Simulation summary

Task: estimate the WC result for Ag substituting for Mo in Mo3Al2C (P4132) (1 in 12).
Answer: DOS within ~0.4 eV of EF 0.606 states/eV per atom

Task: estimate the optB88-vdW result for tetragonal Ga4 La9 (I4/m).
Answer: DOS within ~0.4 eV of EF 1.043 states/eV per atom

Q: What does r2SCAN+SOC give for W replacing Hf (W_Hf) in tetragonal Ga2 Hf1 Ti1 (P4/mmm) (1 in 8)?
A: The DOS within ~0.4 eV of EF is 0.571 states/eV per atom.

Task: estimate the vdW-DF-cx result for tetragonal Pt4 Rh1 V5 (P4/mmm).
Answer: DOS within ~0.4 eV of EF 0.879 states/eV per atom

Q: What does DFT-r2SCAN give for monoclinic Al1 Nb2 Ta1 V2 (C2/m)?
A: The DOS within ~0.4 eV of EF is 0.980 states/eV per atom and the mixing energy relative to Nb2V3Al and Nb2Ta3Al in the R-3m structure is -1.447 meV/atom.

Q: What does DFT (LDA) give for neutral antisite Sn on the Ag sublattice (Sn_Ag) (next to 10 Ag and 2 Sn) in cubic Ag7 Sn1 (Fm-3m) (32-atom cell)?
A: The DOS within ~0.4 eV of EF is 0.296 states/eV per atom.

Task: estimate the DFT-PBEsol result for a neutral Mn monovacancy (V_Mn) (next to 3 Al, 6 Mn and 3 Ta) in trigonal Al1 Cr1 Mn8 Ta2 (P3m1) (36-atom cell).
Answer: DOS within ~0.4 eV of EF 1.252 states/eV per atom, spin polarization near EF -0.46 %, total magnetic moment per cell 1.084 μ_B and maximum site-projected spin moment 0.633 μ_B

Q: What does r2SCAN+D3(BJ) give for Bi replacing Sc (Bi_Sc) (site 2 of 2) in monoclinic S2 Sc6 Se3 Si1 (C2/m) (1 in 18)?
A: The DOS within ~0.4 eV of EF is 0.435 states/eV per atom.

Task: estimate the DFT-HSE06 result for BaMg2Au2 (I4/mmm).
Answer: DOS within ~0.4 eV of EF 0.433 states/eV per atom

Q: What does mBEEF give for orthorhombic Mo1 Pt4 W1 (Pmmn)?
A: The DOS within ~0.4 eV of EF is 0.540 states/eV per atom.

Task: estimate the DFT (LDA) result for W replacing Al (W_Al) in cubic Al1 Co2 Ta1 (Fm-3m) (1 in 8).
Answer: DOS within ~0.4 eV of EF 0.888 states/eV per atom, spin polarization near EF -9.75 %, total magnetic moment per cell 14.29 μ_B and maximum site-projected spin moment 0.953 μ_B

Task: estimate the DFT-PBEsol result for trigonal Ag1 In3 La3 Rh2 (P31m).
Answer: DOS within ~0.4 eV of EF 0.683 states/eV per atom

Task: estimate the BEEF-vdW result for orthorhombic Au3 Bi2 Sb1 (Cmcm).
Answer: DOS within ~0.4 eV of EF 0.434 states/eV per atom

Task: estimate the DFT-r2SCAN result for a neutral Pt monovacancy (V_Pt) in tetragonal Pt1 Rh2 Sn1 (P4/mmm) (32-atom cell).
Answer: DOS within ~0.4 eV of EF 0.817 states/eV per atom

Q: What does DFT-PBEsol give for monoclinic Ag2 Cu5 Ni1 Ru4 (Cm)?
A: The DOS within ~0.4 eV of EF is 1.165 states/eV per atom and the mixing energy relative to Ru2AgCu3 and Ru2AgNi3 in the Amm2 structure is 1.867 meV/atom.

Task: estimate the DFT-HSE06 result for a neutral Pd-on-Zn antisite in ZrPd6Zn (P4/mmm) (32-atom cell).
Answer: DOS within ~0.4 eV of EF 0.402 states/eV per atom